crystal, space group, system, method, remark, highest phonon wavenumber at q = 0 (without LO–TO splitting) [1/cm]
AlF₅Na₂, P4/mmm, -, PBEsol, without LO-TO splitting, 714
MgCd2HgSe4, I-42m, -1.2% biaxial strain in the (001) plane, HSE06, without LO-TO splitting, 285
AgCuZnAl, F-43m, -, HSE06, without LO-TO splitting, 232
CuGaTe₄Zn₂, I-42m, +1.6% (100) biaxial strain, HSE06, without LO-TO splitting, 200
S₅SeW₂Zr, Cm, P = 3 GPa, r²SCAN+rVV10, without LO-TO splitting, 436
FeIr₇, Fm-3m, -, SevenNet-0 (machine-learned potential), not the ground state; without LO-TO splitting, 141
Br₆K₃Lu, C2/m, -, MACE-MPA-0+D3(BJ) (machine-learned potential), without LO-TO splitting, 172
K₂PtS₂, Cmc2₁, P = 4 GPa, r2SCAN, without LO-TO splitting, 373
ordered Zn₀.₂₅Hg₀.₇₅Se, Amm2, -, PET-OMAD-S (machine-learned potential), without LO-TO splitting, 195
GdScO2, R-3m, -, PBEsol, without LO-TO splitting, 617
LiRbS₂Zn, C2/c, +3% (100) biaxial strain, PBEsol, without LO-TO splitting, 366
AgCoTe₄, P2/m, P = 0.5 GPa, HSE06, without LO-TO splitting, 258
ordered In₀.₂Al₀.₈As₀.₂Sb₀.₈, R3m, with the lattice vectors of GaAl₄AsSb₄, PET-OMAD-S (machine-learned potential), without LO-TO splitting, 362
CsLiTe₂Zn, I-4m2, -, r²SCAN+D3(BJ), without LO-TO splitting, 337
Cu₄Pt₅, I4/mmm, -, EAM (force field), without LO-TO splitting, 208
ordered PbS₀.₂₅Se₀.₅Te₀.₂₅, P4/mmm, -0.5% (001) biaxial strain, PBEsol, without LO-TO splitting, 182
B₂NbRe, Amm2, -, HSEsol, without LO-TO splitting, 716
pyroxene-type BiGaO₃, -, -, r2SCAN, without LO-TO splitting, 739
Pb2SnSSe2, Imm2, -, SevenNet-l3i5 (machine-learned potential), without LO-TO splitting, 173
BaAg2, P6/mmm, -, r2SCAN, without LO-TO splitting, 128
Mg₅O₆Zn, Amm2, -, PBEsol, without LO-TO splitting, 622
AlCNb₃, Pm-3m, -, PBEsol, without LO-TO splitting, 693
Sc₂Si, P-3m1, -, r²SCAN+D3(BJ), without LO-TO splitting, 343
GeHfS₂, R-3m, with the lattice vectors of HfSnS₂, HSE06, without LO-TO splitting, 336
BeBr₅CsMg, P1, -, PBEsol, without LO-TO splitting, 553
CaO₈TeZr₂, Cmmm, -1.5% (001) biaxial strain, r2SCAN, without LO-TO splitting, 822
HfPtSe₆Sn, R3, P = 3 GPa, r²SCAN+D3(BJ), without LO-TO splitting, 235
ordered Al₀.₅In₀.₅O, I4mm, -, r2SCAN, without LO-TO splitting, 636
Ca₂GaZn, Fm-3m, -, PET-OMat-S (machine-learned potential), without LO-TO splitting, 184
In2Ga2As3Sb, P3m1, +0.8% uniaxial strain along [1-100], GFN1-xTB (tight binding), without LO-TO splitting, 247
Hf₂Mn₆Ta₃Zr, Cmmm, -, PET-OMat-S (machine-learned potential), without LO-TO splitting, 260
NbO₈Si₂Y, I-4, -, r2SCAN, without LO-TO splitting, 873